r²SCAN predicts that Mg₁₃Ag₂ [P1̄] has an average Bader volume of Mg of 17.4 Å3 and an average Bader volume of Ag of 46.3 Å3.